Calculations on Rh substituting for Ir (next to 6 Al, 4 Ir, 2 Ru and 2 Ti) in Ti2Ru3Ir3Al4 (Imm2) (1 in 6) with HSEsol yield a DOS within ~0.4 eV of E<sub>F</sub> of 0.176 states/eV per atom. Calculations on Pu<sub>4</sub>As<sub>3</sub>P (Pm-3m) with r²SCAN yield a DOS within ~0.4 eV of E<sub>F</sub> of 1.260 states/eV per atom, a spin polarisation near the Fermi level of 97.59 %, a maximum atom-resolved spin moment of 4.794 μ_B and a ΔE<sub>mix</sub> vs. Fm-3m PuAs and Fm-3m PuP of -18.79 meV/atom. With r²SCAN, we obtain for Sr<sub>4</sub>Pd<sub>5</sub>Zn<sub>3</sub> (P-6m2) a DOS within ~0.4 eV of E<sub>F</sub> of 0.364 states/eV per atom. Calculations on Nb4N5 (I4/m) with optB86b-vdW yield a DOS within ~0.4 eV of E<sub>F</sub> of 0.248 states/eV per atom.